Crystal & Case & Method & Remark & Result \\
\hline
clean Rh(111) single-crystal surface & ordered monolayer of the carboxylic acid C7H6O2 (R-COOH → RCOO* + ½ H2, R = phenyl), coverage 3.22 molecules nm⁻², 1 per surface cell & rev-vdW-DF2 & this kind of calculation missed its lab check; such changes were mostly too negative & change in work function on coating -1.58 eV \\
amorphous SiO$_{2}$ after drying, with 1.4 free OH/nm² and exposed, strained Si centers & C atom (bonded to 3 H and C; one of 2 alike) of intact adsorbed acetylacetone (enol), 0.69 nm⁻² coverage & PBEsol ΔSCF on r2SCAN+rVV10 geometries & not checked against measurements; one small patch, and a learned potential made the glass; the surface is metastable, as it has a lower form; at best metastable, as a reacted form is lower & core-level C 1s binding-energy shift (relative to C bonded to 3 H and C in gaseous Hacac, a mean over 2 such atoms) 0.21 eV \\